Computed values

Compound; Symmetry; Functional; Result; lab value
mcbirneyite (copper(II) orthovanadate); -; r2SCAN+U; "ρ 4.50 g/cm3; decomposition energy (negative if stable) 6 meV/atom"; density 4.5 g/cm³ (mcbirneyite, calculated from X-ray cell)
KGaTe2; I4/mcm, No. 140; r²SCAN; "ρ 4.62 g/cm3; decomposition energy (negative if stable) -41 meV/atom; cohesive energy (E_coh) 2.90 eV/atom"; -